cobalt monosilicide (space group P2_13, #198), B20 structure, in tension along [111], other stresses relaxed
functional: DFT (r2SCAN)
Young's modulus E in the linear elastic regime: 344 GPa

gallium antimonide (space group F-43m, #216), in tension along [111], other stresses relaxed
functional: DFT (r2SCAN)
Young's modulus E in the linear elastic regime: 102 GPa

ZnTe (space group F-43m), in tension along [110], other stresses relaxed
functional: DFT (r2SCAN)
Young's modulus E in the linear elastic regime: 68 GPa

equiatomic iron-cobalt (space group Pm-3m, #221), in tension along [111], other stresses relaxed
functional: DFT (PBEsol)
Young's modulus E in the linear elastic regime: 358 GPa

palladium silicide (space group P-62m, #189), Fe2P-type structure, in tension along [0001], other stresses relaxed
functional: DFT (r2SCAN)
Young's modulus E in the linear elastic regime: 70 GPa

titanium aluminide (space group P4/mmm, #123), L10 structure, in tension along [101], other stresses relaxed
functional: DFT (r2SCAN)
Young's modulus E in the linear elastic regime: 217 GPa

beryllium telluride (space group F-43m, #216), in tension along [111], other stresses relaxed
functional: DFT (r2SCAN)
Young's modulus E in the linear elastic regime: 121 GPa

aluminum antimonide (space group F-43m, #216), in tension along [100], other stresses relaxed
functional: DFT (r2SCAN)
Young's modulus E in the linear elastic regime: 60 GPa